DFT results

formula; symmetry; functional; remark; result
SnNb2SeS4; P21/c; r²SCAN+rVV10; -; "mass density 4.92 g/cc; energy relative to competing phases 28 meV per atom; crystal binding energy relative to isolated atoms 5.03 eV per atom; DOS at EF 0.40 per eV per atom"
cubic Laves phase LaRu2; -; r²SCAN+rVV10; the magnetic order is undecided; "maximum on-site magnetic moment 0.18 μB; magnetisation μ0M 0.07 T; magnitude of the spin polarisation of the Fermi-level density of states 43 %; magnetic energy difference ΔE = E_other − EFM (lowest-energy other order) 0.3 meV per magnetic atom"
monoclinic tungstic oxide; P2_1/c; r²SCAN+U+rVV10; -; bulk elastic modulus 53 GPa
trigonal B8Hf5Li2; P-3m1; GGA-PBEsol; -; "modulus of elasticity in shear 65 GPa; elastic modulus (E) 159 GPa"
monoclinic copper(II) niobate(110) slab; P2_1/c; r²SCAN+U+rVV10; -; ionization potential 7.9 eV
CsSnAsTe; Pmn21; r²SCAN+rVV10; -; "mass density 4.82 g/cc; energy relative to competing phases 128 meV per atom; crystal binding energy relative to isolated atoms 2.96 eV per atom"
tetragonal AlInMgS4(110) slab; P4_122; r²SCAN+rVV10; -; E_surf 0.7 J/m^2
tetragonal Be2CdMgTe4; I-42m; r²SCAN; -; "mass density 4.90 g/cc; energy relative to competing phases 64 meV per atom; crystal binding energy relative to isolated atoms 3.01 eV per atom"
SmOCl; P4/nmm; r²SCAN; -; bulk elastic modulus 86 GPa
tetragonal Ge2RaSeSi2Sr2; I4cm; HSE06; -; "calculated min. direct gap 1.21 eV; calculated SOC-corrected band gap 1.21 eV"
orthorhombic LuN2Zr; Pmma; r²SCAN; -; cell volume per atom 13 Å³ per atom
cubic MnNi4Zr; F-43m; r²SCAN; -; magnetic moment per atom 0.9 Bohr magnetons per atom